When Al2S2Se (Immm) is calculated with optB88-vdW, the hole eff. mass (directional harmonic avg.) is 0.455 m₀.

When InNbF6 (Fm-3m, no. 225) is calculated with HSE06 hybrid DFT, the theoretical electronic band gap is 4.23 eV.

When ZrNbMoRu (F-43m) is calculated with DFT (PBEsol), the theoretical electronic band gap is 0.00 eV.

We ran HSE06+D3 on AsCl2Br (P1, no. 1) (external pressure of 4 GPa) and found that its lowest q = 0 optical phonon frequency ν_opt (minus sign if imaginary) is 67.90 cm⁻¹.